MACE-MPA-0 (machine-learned potential) run on Li3Sb in Pm-3m, neutral Li vacancy (site 1 of 2), 32-atom cell, Li-rich finished: defect formation energy = 1.00 eV
DFT-LDA run on rhombohedral Bi, (0001) facet, 3.8 Å film finished: CBM depth below vacuum = 4.47 eV
r²SCAN run on Ti3CoPd2Ge3 in Amm2, (110) surface, 7.1 Å film finished: work function φ = 4.20 eV
DFT-LDA run on Ti-W-Co compound TiWCo₄ in P-6m2 finished: net spin moment = 0.30 μ_B/atom